Calculated properties

r²SCAN run on monoclinic CaCu5O12V2 in P2, no. 3 finished: volume per atom = 10 Å^3/atom
r²SCAN run on cubic Cu4VZr(100) in F-43m, no. 216 finished: specific surface energy = 1.9 J m⁻²
r²SCAN+rVV10 run on monoclinic Mg4S5Zn(203) in P2/m, no. 10 finished: IP = 5.5 eV
HSE06 run on LaYAl2O6 in P21/m finished: calculated bandgap = 6.1 eV